DFT results

Q: What does r2SCAN+rVV10 give for BMe3 adsorbed on bare C54-TiSi2(001) (coverage 0.64 per nm², intact) (remark: the thin slab distorts; the surface is metastable, as it has a lower form; a bond of the surface opens)?
A: The shortest adsorbate–surface C–Ti distance is 2.45 Å, the shortest adsorbate–surface B–Si distance is 2.15 Å, the largest change in B–C bond distance upon adsorption is 0.070 Å and the largest change in C–H bond distance upon adsorption is 0.026 Å.

Q: What does r2SCAN+rVV10 give for C$_{2}$H$_{2}$ on an initially clean (100) surface of TiN (0.86 intact molecules per nm²)?
A: The shortest adsorbate–surface C–Ti distance is 2.15 Å, the maximum change in C–C bond length upon adsorption is 0.150 Å and the largest change in C–H bond distance upon adsorption is 0.039 Å.

Task: estimate the r2SCAN+rVV10 result for SiMe3(NMe2) adsorbed on chlorinated rutile TiO2(110), with 2.6 terminal Cl and 2.6 bridging Cl per nm² (0.87 intact molecules per nm²) (remark: the gap nearly closes, so it's sensitive to the cell and method).
Answer: shortest adsorbate–surface C–Ti distance 2.90 Å and largest change in Si–C bond distance upon adsorption 0.023 Å